First-principles data

[r²SCAN+rVV10] PbSSeSn [Cm]: formation energy from the elements = -0.58 eV/atom
[BEEF-vdW] Ca4Co3Ir3Pb2 [R-3m], superlattice, 1/1 stacking (remark: doubtful: it includes the strain energy of another functional's geometry): formation energy from the elements = -0.03 eV/atom
[RPA@r²SCAN] Cr3Ge2Mo3 [R32], superlattice, 1/1 stacking: formation energy from the elements = -0.13 eV/atom
[RPA@r²SCAN] IrRh3 [I4/mmm]: formation energy from the elements = -0.01 eV/atom